Calculated properties

formula; system; functional; remark; site-substitution energy against elemental bulk Au and Ru [eV]
Au at an Ru site in a-Ru50Zr50; mean over sites; r2SCAN; "not checked against measurements; a learned potential made the glass"; -0.42